DFT results

Formula & Space group & System & Functional & Remark & Result \\
\hline
non-crystalline In–Ga–Zn oxide with [In]:[Ga]:[Zn] = 4:1:1 & - & O atom (neighbours In at 2.14 Å (which has 5 O), In at 2.18 Å (5 O), In at 2.22 Å (4 O), In at 2.23 Å (5 O); 2.48 Å from the defect) at an O vacancy (charge 0; the missing O was bonded to 3 In; nearest metals In at 1.5 Å, In at 1.9 Å, In at 2.9 Å, In at 3.5 Å and In at 3.7 Å) & LAK ΔSCF on r2SCAN geometries & not checked against measurements; a learned potential made the glass; the structure isn't a minimum in HSE06 & core-electron binding energy shift ΔCEBE of O 1s from the O mean in the defect-free film 0.08 eV \\
TaN(001)–amorphous HfO$_{2}$–TaN(001) junction with O added at an areal density of 4.8 nm⁻² & - & added O atom (bonded to 1 Ta at 1.99 Å and 2 Hf at 2.03 to 2.17 Å; 2.2 Å into the amorphous HfO2 from the electrode's outer plane) at interstitial O (2.2 Å into the amorphous HfO2 from the electrode's outer plane) in a stack & PBEsol ΔSCF on r2SCAN geometries & atoms' shifts narrowly missed their lab check; one small model of the interface; the stack has a lower, rebuilt form; the shift's zero is unsure by a few tenths of an eV & O 1s binding energy shift with respect to the average in defect-free amorphous HfO$_{2}$ at 3–5.5 Å from the metal -0.60 eV; O 1s initial-state BE shift relative to the average for atoms between 3 and 5.5 Å from the metal in pristine amorphous HfO$_{2}$ -0.37 eV; final-state binding-energy shift ΔE$_{final}$ of O 1s w.r.t. the site average in pristine a-HfO$_{2}$ at a distance of 3 to 5.5 Å from the metal -0.23 eV \\
α-Al$_{2}$O$_{3}$ & - & substitutional Ag impurity at the Al site (AgAl), charge -2, atom: O with 3 Al at 1.77 to 1.86 Å and 1 Ag at 2.08 Å, 2.1 Å from the defect & HSE06 ΔSCF on r2SCAN geometries & such values missed their lab check & O 1s core-level shift relative to the perfect crystal -1.56 eV \\
α-quartz SiO2 & P3221 & F on O's site next to a vacancy of Si, charge +1, atom: O with 2 O at 1.42 to 1.49 Å, part of the defect & r2SCAN ΔSCF & such values missed their lab check; an unsure alignment & O 1s core-level shift relative to the perfect crystal 3.23 eV; initial-state term of ΔE$_{B}$(O 1s) (defective minus perfect crystal) 3.94 eV \\
InGaZnO$_{4}$ with an amorphous structure & - & O atom (neighbours Ga at 2.00 Å (which has 6 O), In at 2.17 Å (4 O), In at 2.21 Å (5 O), Ga at 2.23 Å (4 O); 2.57 Å from the defect) at an O vacancy holding one H (charge +1; as H on metal; the missing O was bonded to 2 In and 1 Ga; nearest metals Ga at 1.9 Å, In at 2.1 Å, In at 2.7 Å, In at 3.5 Å and In at 3.6 Å) & r2SCAN ΔSCF & not checked against measurements; a learned potential made the glass; without the cell's charged background, about 0.2 eV higher per unit of positive charge & core-electron binding energy shift ΔCEBE of O 1s from the O mean in the defect-free film -0.49 eV \\
amorphous SiO$_{2}$ capacitor with W(110) electrodes and 1.8 excess O atoms per nm² & - & O atom (bonded to 2 Si at 1.62 to 1.64 Å with an angle of 130°; 4.7 Å into the amorphous SiO2 from the electrode's outer plane) in a stack & PBEsol ΔSCF on r2SCAN geometries & atoms' shifts narrowly missed their lab check; one small model of the interface; the stack has a lower, rebuilt form; the shift's zero is unsure by a few tenths of an eV & O 1s core-level shift with respect to the mean binding energy in a-SiO$_{2}$ 3–5.5 Å from the metal 0.07 eV; initial-state component of the O 1s BE shift (vs. mean BE 3–5.5 Å from the metal in a-SiO$_{2}$) -0.13 eV; final-state contribution to the O 1s core-level shift relative to the mean line in amorphous SiO$_{2}$ 3 to 5.5 Å from the metal 0.20 eV \\
TiN(001)–amorphous ZrO$_{2}$–TiN(001) junction with O added at an areal density of 5.2 nm⁻² & - & O atom (bonded to 1 Ti at 1.77 Å and 1 Zr at 2.01 Å with an angle of 137°; 2.0 Å into the amorphous ZrO2 from the electrode's outer plane) in a stack & r2SCAN ΔSCF & atoms' shifts narrowly missed their lab check; one small model of the interface; the shift's zero is unsure by a few tenths of an eV & O 1s core-level shift with respect to the mean binding energy in a-ZrO$_{2}$ 3–5.5 Å from the metal -0.31 eV \\
m-HfO$_{2}$ & - & complex of an O-site vacancy and a substitutional N impurity at the O site (VO–NO), charge +3, on the O site with 3 Hf at 2.04 to 2.14 Å, atom: O with 1 N at 1.53 Å and 2 Hf at 2.06 to 2.17 Å, 1.5 Å from the defect & PBEsol ΔSCF on r2SCAN geometries & such values missed their lab check & O 1s core-level shift relative to the same site in the perfect crystal 2.09 eV; ΔE$_{B}$(O 1s) relative to the perfect-crystal O site average 1.86 eV \\
amorphous oxide of In and Zn in the atomic ratio 1:1 & - & O atom (neighbours In at 2.02 Å (which has 4 O), In at 2.04 Å (5 O), In at 2.27 Å (6 O)), defect-free, quenched sample 2 & LAK ΔSCF on r2SCAN geometries & not checked against measurements; a learned potential made the glass & core-electron binding energy shift ΔCEBE of O 1s from the O mean in the defect-free film 0.15 eV \\
non-crystalline In–Ga–Zn oxide with [In]:[Ga]:[Zn] = 1:3:6 & - & O atom (of a hydroxyl; neighbours Zn at 1.97 Å (which has 4 O), In at 2.14 Å (5 O); H at 0.970 Å; 0.97 Å from the defect) at interstitial H (charge +1; as a hydroxyl; nearest metals Zn at 2.5 Å, Zn at 2.5 Å, In at 2.7 Å, Ga at 2.9 Å and Zn at 3.0 Å) & HSE06 ΔSCF on r2SCAN geometries & a learned potential made the glass; the structure isn't a minimum in HSE06; without the cell's charged background, about 0.2 eV higher per unit of positive charge & core-electron binding energy shift ΔCEBE of O 1s from the O mean in the defect-free film 1.25 eV \\
Al$_{2}$O$_{3}$ on (001) silicon & - & O atom (bonded to 3 Al at 1.77 to 1.94 Å; 2.7 Å into the amorphous Al2O3 from the interface) in a stack & PBEsol ΔSCF on HSE06 geometries & atoms' shifts narrowly missed their lab check; one small model of the interface & O 1s chemical shift from the average binding energy in the bulk-like region of the amorphous Al$_{2}$O$_{3}$ -0.41 eV; initial-state O 1s core-level shift with respect to the average line position inside the a-Al$_{2}$O$_{3}$ -0.24 eV; O 1s final-state shift vs. the mean BE inside the a-Al$_{2}$O$_{3}$ layer -0.17 eV \\
amorphous In-Zn oxide (In:Zn = 1:5) & - & O atom (neighbours Zn at 1.94 Å (which has 3 O), Zn at 2.00 Å (4 O), Zn at 2.00 Å (4 O), Zn at 2.09 Å (4 O); 2.35 Å from the defect) at an O vacancy (charge +2; the missing O was bonded to 4 Zn; nearest metals Zn at 2.0 Å, Zn at 2.4 Å, Zn at 2.4 Å, Zn at 2.5 Å and Zn at 3.2 Å) & LAK ΔSCF on r2SCAN geometries & not checked against measurements; a learned potential made the glass; includes a lasting rearrangement of the glass; without the cell's charged background, about 0.2 eV higher per unit of positive charge & core-electron binding energy shift ΔCEBE of O 1s from the O mean in the defect-free film 0.47 eV \\
bilayer of a-HfO$_{2}$ on top of a-InGa$_{3}$Zn$_{2}$O$_{8}$ & - & O atom (bonded to 3 Hf at 2.10 to 2.12 Å; 1.7 Å into the amorphous HfO2 from the interface) in a stack & PBEsol ΔSCF on HSE06 geometries & atoms' shifts narrowly missed their lab check; one small model of the interface; includes this model's interface dipole & O 1s chemical shift from the average binding energy in the bulk-like region of the amorphous InGa$_{3}$Zn$_{2}$O$_{8}$ -0.41 eV; initial-state O 1s core-level shift with respect to the average line position inside the a-InGa$_{3}$Zn$_{2}$O$_{8}$ -0.45 eV; O 1s final-state shift vs. the mean BE inside the a-InGa$_{3}$Zn$_{2}$O$_{8}$ layer 0.04 eV \\
Al$_{2}$O$_{3}$ on the In-terminated (001) face of InP & - & O atom (bonded to 1 Al at 1.75 Å and 2 In at 2.05 to 2.09 Å; 0.3 Å into the InP from the interface) in a stack & HSE06 ΔSCF & atoms' shifts narrowly missed their lab check; one small model of the interface; includes this model's interface dipole & O 1s chemical shift from the average binding energy in the bulk-like region of the amorphous Al$_{2}$O$_{3}$ -0.75 eV \\
AlN(0001) with NH$_{2}$ (θ = 3/4) and NH$_{3}$ (θ = 1/4) coadsorbed on separate top-layer Al atoms & - & O atom (in C2H3O2, which has no bond to the surface; bonded to C; accepting 2 H bonds from N; one of 2 alike) of reacted acetic acid (split into C2H3O2 (with no bond to the surface) and H (on N)), coverage 1.00 per nm² & PBEsol ΔSCF on r2SCAN+rVV10 geometries & not checked against measurements; the slab has an unscreened polarization field; other products may be lower & O 1s core-electron binding energy shift (ΔCEBE) relative to O bound to C in an isolated AcOH molecule -3.58 eV \\
amorphous Al$_{2}$O$_{3}$ layer between (001)-oriented TiN electrodes & - & O atom (bonded to 3 Al at 1.74 to 1.82 Å; 3.9 Å into the amorphous Al2O3 from the electrode's outer plane) in a stack & PBEsol ΔSCF on r2SCAN geometries & atoms' shifts narrowly missed their lab check; one small model of the interface; the stack has a lower, rebuilt form; the shift's zero is unsure by a few tenths of an eV & O 1s core-level shift with respect to the mean binding energy in a-Al$_{2}$O$_{3}$ 3–5.5 Å from the metal 0.00 eV; initial-state component of the O 1s BE shift (vs. mean BE 3–5.5 Å from the metal in a-Al$_{2}$O$_{3}$) -0.12 eV; final-state contribution to the O 1s core-level shift relative to the mean line in amorphous Al$_{2}$O$_{3}$ 3 to 5.5 Å from the metal 0.12 eV \\
SiO2 on the polar faces of 4H-SiC & - & O atom (bonded to 2 Si at 1.61 to 1.67 Å with an angle of 118°; 1.7 Å from the defect's centre; 3.0 Å into the amorphous SiO2 from the interface at the Si face (0001) of 4H-SiC) at a Si dangling bond (backed by three O) (charge 0; spin moment 1 μB; 4.6 Å into the amorphous SiO2 from the interface at the Si face (0001) of 4H-SiC) in a stack & PBEsol ΔSCF on HSE06 geometries & atoms' shifts narrowly missed their lab check; one small model of the interface; the mean of any spin-split line & O 1s core-level shift (CLS) referenced to the same atom in the defect-free cell -0.10 eV \\
amorphous La2O3 on amorphous SiO2 & - & O atom (bonded to 4 La at 2.31 to 2.96 Å; 5.3 Å into the amorphous La2O3 from the interface) in a stack & PBEsol ΔSCF on HSE06 geometries & atoms' shifts narrowly missed their lab check; one small model of the interface & O 1s chemical shift from the average binding energy in the bulk-like region of the amorphous La$_{2}$O$_{3}$ -0.16 eV; initial-state O 1s core-level shift with respect to the average line position inside the a-La$_{2}$O$_{3}$ -0.09 eV; O 1s final-state shift vs. the mean BE inside the a-La$_{2}$O$_{3}$ layer -0.07 eV \\
amorphous oxide of In and Zn in the atomic ratio 5:1 & - & O atom (neighbours In at 2.14 Å (which has 6 O), In at 2.20 Å (5 O), In at 2.21 Å (6 O), In at 2.23 Å (6 O); 3.87 Å from the defect) at interstitial H (charge -1; as H on metal; nearest metals In at 1.9 Å, In at 2.0 Å, In at 2.7 Å, In at 2.9 Å and In at 3.4 Å) & HSE06 ΔSCF on r2SCAN geometries & not checked against measurements; a learned potential made the glass; usually not the lowest form at this charge; includes a lasting rearrangement of the glass; without the cell's charged background, about 0.2 eV higher per unit of positive charge & core-electron binding energy shift ΔCEBE of O 1s from the O mean in the defect-free film -0.07 eV \\
TiSi$_{2}$(001) (Strukturbericht C54, clean surface) & - & O atom (bonded to Mo, and to Ti of the surface) of intact adsorbed MoO2Cl2, coverage 0.64 per nm² & r2SCAN ΔSCF on r2SCAN+rVV10 geometries & not checked against measurements; the thin slab distorts; the surface is metastable, as it has a lower form; partly dissociated, with a bond stretched by over 18%; at best metastable, as a reacted form is lower & ΔBE(O 1s) vs. O bonded to Mo in MoO$_{2}$Cl$_{2}$(g) (adsorbate-free surface work function Φ added) -4.83 eV; initial-state part of BE(O 1s) + Φ(adsorbate-free surface) − BE(1s of Mo-bonded O in MoO$_{2}$Cl$_{2}$ gas) -1.90 eV; final-state term of ΔBE(O 1s) vs. O bonded to Mo in gas-phase MoO$_{2}$Cl$_{2}$, after adding the work function Φ of the adsorbate-free surface -2.93 eV \\
HfO$_{2}$/N-incorporated SiO$_{2}$ on (001) silicon & - & O atom (bonded to 2 Si at 1.65 to 1.67 Å and 1 Hf at 2.49 Å; 2.7 Å into the amorphous SiO2 from the SiO2/HfO2 interface nearest the channel's lower face) in a stack & r2SCAN ΔSCF on HSE06 geometries & atoms' shifts narrowly missed their lab check; one small model of the interface & O 1s core-level shift relative to the mean binding energy inside the amorphous SiO$_{2}$ on the channel's top face 1.13 eV \\
4H-SiC & - & complex of interstitial O and a substitutional F impurity at the C site (O$_{i}$–F$_{C}$), 4H polytype, charge +1, on the C site with 4 Si at 1.89 Å, atom: O with 2 Si at 1.64 Å and 1 F at 2.07 Å, part of the defect & PBEsol ΔSCF on r2SCAN geometries & such values missed their lab check & O 1s BE shift referenced to the oxygen-on-carbon defect with charge +2 -2.35 eV \\
bilayer of a-HfO$_{2}$ on top of a-Al$_{2}$O$_{3}$ & - & O atom (bonded to 1 Al at 1.74 Å and 2 Hf at 1.99 to 2.76 Å; 3.2 Å from the defect's centre; 1.3 Å into the amorphous Al2O3 from the interface) at an O vacancy (charge -2; 0.5 Å into the amorphous Al2O3 from the interface) in a stack & HSE06 ΔSCF & atoms' shifts narrowly missed their lab check; one small model of the interface; the band offset between the layers probably has the wrong sign & O 1s CLS vs. mean BE inside defect-free a-HfO$_{2}$ -0.35 eV \\
clean NiAl(110) slab & - & O atom (bonded to C and Si, and to Al of the surface; O-C 1.45 Å, O-Si 1.74 Å, O-surface Al 2.07 Å) of intact adsorbed Si(OEt)4, coverage 1.08 per nm² & PBEsol ΔSCF on r2SCAN+rVV10 geometries & not checked against measurements; partly dissociated, with a bond stretched by over 18% & core-level O 1s binding-energy shift (relative to O bonded to C and Si in gaseous Si(OEt)4, after adding the adsorbate-free surface's work function) -0.24 eV \\